HSE run on P on Ge's site with added H near the interface of GeO2 on Ge(001), 3.6 Å into the Ge from interface 1 (remark: one site in one model; one charge is only metastable; this method missed its lab check) finished: transition level above valence band of Ge (+2/+1) = -0.38 eV, transition level above valence band of Ge (+1/0) = -0.24 eV